Calculated properties

- O guest atom in an interstitial hole of the asymmetric 64° (8 -9 1 12)/(3 2 -5 -18) grain boundary of A3 (hcp) Ru, site no. 64 of 159 in order of increasing energy from a machine-learning potential, 0.8 solutes per nm²: PBEsol + Landauer transport (remark: the same calculation in r2SCAN missed its lab check on pure metals' clean boundaries) ΔRA relative to the clean boundary -0.005 fΩ m², RA 0.687 fΩ m², average reflection probability R for electrons incident from the (8 -9 1 12) grain 53.2 %, average reflection probability R for electrons incident from the (3 2 -5 -18) grain 55.1 %, Landauer conductance per unit cross-sectional area 0.7878 ×10¹⁵ S/m²
- N at the Σ5 symmetric tilt GB in bcc Mo with boundary plane (210) and tilt axis [001], solute in interstitial positions, 1.13 per nm² of boundary area: r2SCAN + Landauer transport (remark: this method missed its lab check on pure metals' clean boundaries; may not be converged) ΔRA relative to the clean boundary 0.047 fΩ m², RA 0.993 fΩ m², average probability of electron reflection 54.6 %, Landauer conductance per unit cross-sectional area 0.5501 ×10¹⁵ S/m²